First-principles data

Calculations on Na3LiSn2O6 (space group C2/m) with r²SCANh yield a net moment of 0.00 μB/atom.